With r²SCAN+rVV10, we obtain for the reaction O-[C5H15N2Si]* + Ru(EtCp)2 → O-Ru(EtCp)* + [C5H15N2Si]EtCp (Ru(EtCp)2 = bis(ethylcyclopentadienyl)ruthenium) at a full inhibitor layer of tris(dimethylamino)(methyl)silane (bound by SiMe(NMe2)3 + H* → SiC5H15N2* + C2H7N; 1.4 per nm²) on amorphous SiO2 with 4.1 OH/nm² (1.45 nm² supercell) (remark: not checked against measurements; from a constrained structure, not a true saddle; one patch of a glass that a learned potential made; the slab has a lower form) a transition-state energy referenced to the reactants at infinite separation of 3.95 eV and an activation barrier relative to the adsorbed state of 4.85 eV.
Calculations on the reaction [C4H9S]* + HfI4 → I* + [C4H9S]HfI3 at a full inhibitor layer of butanethiol (bound by BuSH + OH* → C4H9S* + H2O; 3.3 per nm²), less one molecule per cell, on amorphous HfO2 with 6.7 OH/nm² (1.19 nm² supercell) with ωB97M-V//r²SCAN+rVV10 (remark: not checked against measurements; from a constrained structure, not a true saddle; one patch of a glass that a learned potential made) yield a transition-state energy referenced to the reactants at infinite separation of -1.74 eV and an activation barrier relative to the adsorbed state of 0.14 eV.
With rev-vdW-DF2//r²SCAN+rVV10, we obtain for the reaction N-H* + Ru(cymene)(chd) → N-Ru(cymene)(chd·H)* (Ru(cymene)(chd) = (1,3-cyclohexadiene)(p-cymene)ruthenium) at a full inhibitor layer of acetylacetone (enol) (bound by Hacac + NH2* → C5H7O2* + NH3; 3.4 per nm²) on amorphous Si3N4 with 4.3 NH2 and 4.3 NH per nm² (1.16 nm² cell) (remark: not checked against measurements; from a constrained structure, not a true saddle; its edge-sharing tetrahedra may be unusually reactive; one patch of a glass that a learned potential made; the slab has a lower form) a transition-state energy referenced to the reactants at infinite separation of 5.40 eV, an activation barrier relative to the adsorbed state of 6.15 eV and a transition-state destabilization by the inhibitor (positive if raised), inhibited minus uninhibited surface at their respective best sites of 4.70 eV.
With optB88-vdW//r²SCAN+rVV10, we obtain for the reaction [C3H9O3Si]* + HfCp(NMe2)3 → NMe2* + [C3H9O3Si]Hf(C5H5)(NMe2)2* (HfCp(NMe2)3 = (cyclopentadienyl)tris(dimethylamido)hafnium) at a full inhibitor layer of trimethoxy(phenyl)silane (bound by SiPh(OMe)3 → SiC9H13O3* + ½ H2; 1.3 per nm²) on bare W(110) (1.48 nm² cell) (remark: not checked against measurements) a transition-state energy referenced to the reactants at infinite separation of 1.20 eV and an activation barrier relative to the adsorbed state of 2.61 eV.
With r²SCAN+rVV10, we obtain for the reaction [CHO2]* + MoCl5 → Cl* + [CHO2]MoCl4* at a full inhibitor layer of HCOOH (bound by HCOOH → CHO2* + ½ H2; 7.2 per nm²) on bare Mo(110) slab (1.54 nm² supercell) (remark: not checked against measurements; from a constrained structure, not a true saddle; the constraint may raise the top) a transition-state energy referenced to the reactants at infinite separation of -0.85 eV.
Calculations on the reaction Ru(EtCp)2 → C14H17Ru* + H* (by C-H scission; Ru(EtCp)2 = bis(ethylcyclopentadienyl)ruthenium) at a full inhibitor layer of 3-hexyne (bound by hexyne → C6H9* + ½ H2; 2.7 per nm²), less one molecule per cell, on bare Cu(111) slab (1.48 nm² supercell) with r²SCAN+rVV10 (remark: not checked against measurements; the inhibitors move aside, over an unknown barrier) yield a transition-state energy referenced to the reactants at infinite separation of 0.63 eV, an activation barrier relative to the adsorbed state of 1.67 eV, a transition-state destabilization by the inhibitor (positive if raised), inhibited minus uninhibited surface at their respective best sites of 0.67 eV and a reaction energy before product desorption, relative to the separated reactants of -0.44 eV.
With HSE06-D3(BJ)//r²SCAN+rVV10, we obtain for the reaction O-H* + HfCl4 → O-HfCl3* + HCl at a full inhibitor layer of bis(dimethylamino)dimethylsilane (bound by SiMe2(NMe2)2 + H* → SiC4H12N* + C2H7N; 1.4 per nm²) on Cu2O(100) with 5.6 bridging OH per nm² (a model of copper's native oxide) (1.43 nm² cell) (remark: not checked against measurements) a transition-state energy referenced to the reactants at infinite separation of -0.57 eV, an activation barrier relative to the adsorbed state of 1.13 eV, a transition-state destabilization by the inhibitor (positive if raised), inhibited minus uninhibited surface at their respective best sites of 0.36 eV, a reaction energy before product desorption, relative to the separated reactants of -0.72 eV and a ΔE, separated reactants → separated products of -0.66 eV.
With optB88-vdW//r²SCAN+rVV10, we obtain for the reaction [C4H9S]* + MoOF4 → F* + [C4H9S]MoOF3* at a full inhibitor layer of butanethiol (bound by BuSH → C4H9S* + ½ H2; 5.6 per nm²), less one molecule per cell, on clean TiN(100) (1.78 nm² supercell) (remark: not checked against measurements; from a constrained structure, not a true saddle; the reference layer relaxed to a lower form; the top may be a constrained point on the way into the layer) a transition-state energy referenced to the reactants at infinite separation of -0.41 eV.